Formula; Space group; Theory; Remark; Mixing energy relative to Cu2VS4 and Cu2VTe4 in the P-42m structure [meV atom⁻¹]
Cu2VTe3S; No. 8; optB88-vdW; doubtful: it includes the strain energy of another functional's geometry; -13.83